Simulation summary

crystal; symmetry; system; theory; energy of substitution [eV]
Zn3Hf3N; No. 227; cobalt atom occupying a zinc lattice site (12-fold site), 1 out of 12; HSE; 0.47